First-principles data

crystal; symmetry; case; theory; remark; electron affinity [eV]
Rb2Hg2SnI4; I4/mmm; (101) surface, 12.5 Å film; GGA-PBEsol; -; 4.02
tetragonal NiTaO4(110) surface; I4_1md, No. 109; 7.0 Å film; SOGGA; -; 7.00
orthorhombic magnesium fluoride(010) surface; Pbcn, No. 60; 11.1 Å film; WC; -; 1.65
orthorhombic ordered In0.5Ga0.5Sb(110) surface; Pmc2_1, No. 26; 11.6 Å film; HSE; -; 3.76
MgS; P63mc; (10-10) surface, 6.9 Å film; r2SCAN+D3(BJ); -; 3.54
orthorhombic digallium pentatelluride; Cmc2_1, No. 36; 2D sheet, 1 layer; HSE06+D3; -; 3.75
CaAg2S2; P-3m1; (11-20) surface, 6.2 Å film; TM; -; 3.68
AgBSe2; -; Al substituting for B in a sheet, 1 in 8; HSE; doubtful; 3.61
monoclinic Mg3S2Se(010) surface; Cc, No. 9; 12.2 Å film; GGA-PBEsol; -; 3.42
rhombohedral iridium trifluoride(11-20) surface; R-3c, No. 167; 12.4 Å film; GGA-PBEsol; -; 6.46
cubic SrAgBi(110) surface; F-43m, No. 216; 12.5 Å film; optB88-vdW; -; 3.70
tetragonal beryllium diphosphide(001) surface; P4_12_12, No. 92; 12.7 Å film; MS2; -; 3.88